Simulation summary

Crystal	System	Method	Remark	Result
polar Pca2₁ phase of HfO₂ with 6.25 cat.% Gd and compensating vacancies on 1.56% of O sites	(001) film at +1% biaxial strain, one quasi-random Hf30Gd2O63 cell, uniform polarization reversal with the polar and spacer layers swapping roles	HSE06 on r2SCAN+rVV10 geometries	not checked against measurements; may be too low, as this method's own top may lie elsewhere	ferroelectric switching barrier 25.0 meV per formula unit
Y,W-codoped polar orthorhombic ZrO₂ (Pca2₁) with 12.5% Y and 6.25% W on the cation sites	stress-free, one quasi-random Zr26Y4W2O64 cell, uniform polarization reversal with the polar and spacer layers swapping roles	r²SCAN	not checked against measurements	ferroelectric switching barrier 16.3 meV per formula unit; energy difference between the reversed and initial states at fixed dopant positions 0.9 meV per formula unit; c-axis spontaneous polarization, half the polarization change on switching 45.2 μC/cm2
Sc,W-codoped polar orthorhombic ZrO₂ (Pca2₁) with 12.5% Sc and 6.25% W on the cation sites	stress-free, one quasi-random Zr26Sc4W2O64 cell, uniform polarization reversal through the tetragonal structure	HSE06 on r2SCAN+rVV10 geometries	not checked against measurements	ferroelectric switching barrier 17.3 meV per formula unit
Y,Mo-codoped polar orthorhombic HfO₂ (Pca2₁) with 6.25% Y and 3.12% Mo on the cation sites	stress-free, one quasi-random Hf29Y2MoO64 cell, uniform polarization reversal with oxygen crossing the cation planes, through Pbcm	r²SCAN	not checked against measurements	ferroelectric switching barrier 172.8 meV per formula unit; energy difference between the reversed and initial states at fixed dopant positions 2.1 meV per formula unit; c-axis spontaneous polarization, half the polarization change on switching 69.5 μC/cm2
wurtzite-type ZnO containing Si at 2.08% of cation sites and charge-balancing cation vacancies at 2.08% of cation sites	stress-free, one quasi-random Zn46SiO48 cell, uniform polarization reversal through the layered hexagonal structure	r²SCAN	not checked against measurements	ferroelectric switching barrier 110.5 meV per formula unit; energy difference between the reversed and initial states at fixed dopant positions 0.0 meV per formula unit; c-axis spontaneous polarization, half the polarization change on switching 84.8 μC/cm2
polar orthorhombic (Pca21) ZrO2 with Mg on 6.25% of the cation sites and compensating vacancies on 3.12% of the O sites	(001) film at +2% biaxial strain, one quasi-random Zr30Mg2O62 cell, uniform polarization reversal with oxygen crossing the cation planes, through Pbcm	PBEsol	not checked against measurements; includes an atom's hop to another site	ferroelectric switching barrier 157.4 meV per formula unit; energy difference between the reversed and initial states at fixed dopant positions 20.1 meV per formula unit; c-axis spontaneous polarization, half the polarization change on switching 72.6 μC/cm2
ZrO₂ in the polar orthorhombic Pca2_1 structure with Ca replacing 3.12% of the cations and O vacancies on 1.56% (compensating) and 3.12% (uncompensated) of the O sites	stress-free, one quasi-random Zr31CaO61 cell, lowest unconstrained path found for polarization reversal in 32 formula units	HSE06 on r2SCAN+rVV10 geometries	not checked against measurements; may be too high; a path that begins at a vacancy wasn't tried	ferroelectric switching barrier 28.5 meV per formula unit
polar Pca2₁ phase of HfO₂ with 6.25 cat.% Ca and compensating vacancies on 3.12% of O sites	(001) film at 0% biaxial strain, one quasi-random Hf30Ca2O62 cell, uniform polarization reversal with oxygen crossing the cation planes, through Pbcm	HSE06 on r2SCAN+rVV10 geometries	not checked against measurements	ferroelectric switching barrier 179.9 meV per formula unit
polar Pca2₁ phase of ZrO₂ with 6.25 cat.% La and compensating vacancies on 1.56% of O sites	(001) film at +1% biaxial strain, one quasi-random Zr30La2O63 cell, uniform polarization reversal through the tetragonal structure	LDA	not checked against measurements; the tetragonal structure is distorted	ferroelectric switching barrier 39.2 meV per formula unit; energy difference between the reversed and initial states at fixed dopant positions 33.2 meV per formula unit; c-axis spontaneous polarization, half the polarization change on switching 44.1 μC/cm2
ZrO₂:Ti (Pca2₁, Ti on 12.5% of cation sites)	(001) film at 0% biaxial strain, one quasi-random Zr28Ti4O64 cell, uniform polarization reversal with oxygen crossing the cation planes, through Pbcm	r²SCAN	not checked against measurements	ferroelectric switching barrier 125.9 meV per formula unit; energy difference between the reversed and initial states at fixed dopant positions 0.8 meV per formula unit; c-axis spontaneous polarization, half the polarization change on switching 76.9 μC/cm2
polar Pca2₁ phase of HfO₂ with 6.25 cat.% Er and compensating vacancies on 1.56% of O sites	(111) film at -2% biaxial strain, one quasi-random Hf30Er2O63 cell, uniform polarization reversal through the tetragonal structure	HSE06 on r2SCAN+rVV10 geometries	not checked against measurements	ferroelectric switching barrier 45.2 meV per formula unit
HfO₂:Ce (Pca2₁, Ce on 12.5% of cation sites)	(111) film at -2% biaxial strain, one quasi-random Hf28Ce4O64 cell, uniform polarization reversal with oxygen crossing the cation planes, through Pbcm	r2SCAN+rVV10	not checked against measurements	ferroelectric switching barrier 150.1 meV per formula unit; energy difference between the reversed and initial states at fixed dopant positions 7.1 meV per formula unit; c-axis spontaneous polarization, half the polarization change on switching 69.8 μC/cm2; out-of-plane spontaneous polarization 41.6 μC/cm2
Hf₀.₂₅Zr₀.₇₅O₂:Si (Pca2₁, Si on 3.12% of cation sites)	stress-free, one quasi-random Zr24Hf7SiO64 cell, uniform polarization reversal with oxygen crossing the cation planes, through Pbcm	HSE06 on r2SCAN+rVV10 geometries	not checked against measurements	ferroelectric switching barrier 180.9 meV per formula unit
polar Pca2₁ phase of Hf₀.₅Zr₀.₅O₂ with 6.25 cat.% Ba and compensating vacancies on 3.12% of O sites	(111) film at +2% biaxial strain, one quasi-random Hf15Zr15Ba2O62 cell, uniform polarization reversal with oxygen crossing the cation planes, through Pbcm	r2SCAN+rVV10	not checked against measurements; the polar phase is strongly distorted	ferroelectric switching barrier 137.2 meV per formula unit; energy difference between the reversed and initial states at fixed dopant positions 7.6 meV per formula unit; c-axis spontaneous polarization, half the polarization change on switching 70.2 μC/cm2; out-of-plane spontaneous polarization 39.5 μC/cm2
polar Pca2₁ phase of Hf₀.₅Zr₀.₅O₂ with 6.25 cat.% Lu and compensating vacancies on 1.56% of O sites	(001) film at -2% biaxial strain, one quasi-random Hf15Zr15Lu2O63 cell, lowest unconstrained path found for polarization reversal in 32 formula units	PBEsol	not checked against measurements; the path passes a structure below both polar states	ferroelectric switching barrier 27.2 meV per formula unit
polar orthorhombic (Pca21) ZrO2 with Ba on 3.12% of the cation sites and Nb on 6.25% of the cation sites	stress-free, one quasi-random Zr29Nb2BaO64 cell, uniform polarization reversal with the polar and spacer layers swapping roles	r²SCAN	not checked against measurements	ferroelectric switching barrier 31.0 meV per formula unit; energy difference between the reversed and initial states at fixed dopant positions -1.3 meV per formula unit; c-axis spontaneous polarization, half the polarization change on switching 50.8 μC/cm2
polar orthorhombic (Pca21) ZrO2 with V on 6.25% of the cation sites and N on 3.12% of the anion sites	stress-free, one quasi-random Zr30V2O62N2 cell, uniform polarization reversal with oxygen crossing the cation planes, through Pbcm	r²SCAN	not checked against measurements	ferroelectric switching barrier 136.5 meV per formula unit; energy difference between the reversed and initial states at fixed dopant positions 0.2 meV per formula unit; c-axis spontaneous polarization, half the polarization change on switching 73.8 μC/cm2
Al,Si-codoped polar orthorhombic (Pca2_1) HfO₂ with Al on 12.5% and Si on 6.25% of the cation sites and compensating vacancies on 3.12% of the O sites	stress-free, one quasi-random Hf26Al4Si2O62 cell, uniform polarization reversal with the polar and spacer layers swapping roles	PBEsol	not checked against measurements; includes an atom's hop to another site	ferroelectric switching barrier 85.5 meV per formula unit; energy difference between the reversed and initial states at fixed dopant positions -24.9 meV per formula unit; c-axis spontaneous polarization, half the polarization change on switching 40.0 μC/cm2
polar orthorhombic (Pca21) Hf0.5Zr0.5O2 with Be on 3.12% of the cation sites and compensating vacancies on 1.56% of the O sites	(111) film at +2% biaxial strain, one quasi-random Zr16Hf15BeO63 cell, uniform polarization reversal through the tetragonal structure	LDA	not checked against measurements	ferroelectric switching barrier 30.0 meV per formula unit; energy difference between the reversed and initial states at fixed dopant positions 24.2 meV per formula unit; c-axis spontaneous polarization, half the polarization change on switching 42.2 μC/cm2
polar Pca2₁ phase of Hf₀.₅Zr₀.₅O₂ with 6.25 cat.% Eu and compensating vacancies on 1.56% of O sites	stress-free, one quasi-random Hf15Zr15Eu2O63 cell, uniform polarization reversal with oxygen crossing the cation planes, through Pbcm	r2SCAN+rVV10	not checked against measurements	ferroelectric switching barrier 140.9 meV per formula unit; energy difference between the reversed and initial states at fixed dopant positions 4.2 meV per formula unit; c-axis spontaneous polarization, half the polarization change on switching 65.9 μC/cm2
Zn-Ti co-doped wurtzite Al₀.₆₇Sc₀.₃₃N with 2.08% Zn and 2.08% Ti on the cation sites	stress-free, one quasi-random Al30Sc16TiZnN48 cell, uniform polarization reversal through the layered hexagonal structure	LDA	not checked against measurements	ferroelectric switching barrier 37.6 meV per formula unit; energy difference between the reversed and initial states at fixed dopant positions 7.5 meV per formula unit; c-axis spontaneous polarization, half the polarization change on switching 106.1 μC/cm2
wurtzite AlN with Mg on 8.33% of the cation sites and V on 4.17% of the cation sites	stress-free, one quasi-random Al42Mg4V2N48 cell, uniform polarization reversal through the layered hexagonal structure	HSE06 on r2SCAN+rVV10 geometries	not checked against measurements	ferroelectric switching barrier 178.6 meV per formula unit
Y,P-codoped polar orthorhombic Hf₀.₅Zr₀.₅O₂ (Pca2₁) with 3.12% Y and 3.12% P on the cation sites	stress-free, one quasi-random Hf15Zr15YPO64 cell, uniform polarization reversal with the polar and spacer layers swapping roles	HSE06 on r2SCAN+rVV10 geometries	not checked against measurements; the band's highest image may be no saddle; may be too low, as this method's own top may lie elsewhere; another path to the same state is lower	ferroelectric switching barrier 45.8 meV per formula unit
wurtzite AlN with Fe on 8.33% of the cation sites	stress-free, one quasi-random Al44Fe4N48 cell, lowest unconstrained path found for polarization reversal in 48 formula units	HSE06 on r2SCAN+rVV10 geometries	not checked against measurements	ferroelectric switching barrier 87.6 meV per formula unit
polar Pca2₁ phase of ZrO₂ with 6.25 cat.% Nd and compensating vacancies on 1.56% of O sites	(001) film at 0% biaxial strain, one quasi-random Zr30Nd2O63 cell, uniform polarization reversal with oxygen crossing the cation planes, through Pbcm	r2SCAN+rVV10	not checked against measurements	ferroelectric switching barrier 127.6 meV per formula unit; energy difference between the reversed and initial states at fixed dopant positions 4.2 meV per formula unit; c-axis spontaneous polarization, half the polarization change on switching 65.8 μC/cm2
polar orthorhombic (Pca21) ZrO₂	(101) film at +2% biaxial strain, lowest unconstrained path found for polarization reversal in 32 formula units	LDA	not checked against measurements; its saddle is one of uniform reversal	ferroelectric switching barrier 24.5 meV per formula unit
polar orthorhombic (Pca21) HfO2 with uncompensated vacancies on 3.12% of the O sites	(001) film at +2% biaxial strain, Hf32O62 cell, uniform polarization reversal with oxygen crossing the cation planes, through Pbcm	r2SCAN+rVV10	not checked against measurements	ferroelectric switching barrier 140.8 meV per formula unit; energy difference between the reversed and initial states at fixed dopant positions 0.0 meV per formula unit; c-axis spontaneous polarization, half the polarization change on switching 68.6 μC/cm2
polar orthorhombic (Pca21) HfO2 with Lu on 6.25% of the cation sites and compensating vacancies on 1.56% of the O sites	(111) film at 0% biaxial strain, one quasi-random Hf30Lu2O63 cell, lowest unconstrained path found for polarization reversal in 32 formula units	PBEsol	not checked against measurements	ferroelectric switching barrier 43.5 meV per formula unit
Zn-Si co-doped wurtzite AlN with 16.7% Zn and 16.7% Si on the cation sites	(0001) film at +3% biaxial strain, one quasi-random Al32Zn8Si8N48 cell, lowest unconstrained path found for polarization reversal in 48 formula units	HSE06 on r2SCAN+rVV10 geometries	not checked against measurements	ferroelectric switching barrier 81.4 meV per formula unit
wurtzite-type Zn₀.₆₇Mg₀.₃₃O containing Si at 4.17% of cation sites and charge-balancing cation vacancies at 4.17% of cation sites	stress-free, one quasi-random Zn28Mg16Si2O48 cell, lowest unconstrained path found for polarization reversal in 48 formula units	HSE06 on r2SCAN+rVV10 geometries	not checked against measurements	ferroelectric switching barrier 15.8 meV per formula unit
polar orthorhombic (Pca21) Hf0.75Zr0.25O2 with Sr on 6.25% of the cation sites and compensating vacancies on 3.12% of the O sites	stress-free, one quasi-random Hf23Zr7Sr2O62 cell, uniform polarization reversal with the polar and spacer layers swapping roles	r2SCAN+rVV10	not checked against measurements; the band's highest image may be no saddle	ferroelectric switching barrier 66.7 meV per formula unit
Zn-Sn co-doped wurtzite AlN with 25% Zn and 25% Sn on the cation sites	stress-free, one quasi-random Al24Zn12Sn12N48 cell, lowest unconstrained path found for polarization reversal in 48 formula units	LDA	not checked against measurements	ferroelectric switching barrier 91.9 meV per formula unit